{"formula": "CdAgCa2", "sg": "P4/mmm", "xc": "MS0", "volume [Å^3/atom]": 26.8}
{"formula": "AgCuAu", "sg": "P3m1", "xc": "r2SCAN+SOC", "remark": "doubtful", "average v_F [10⁵ m/s]": 10.99}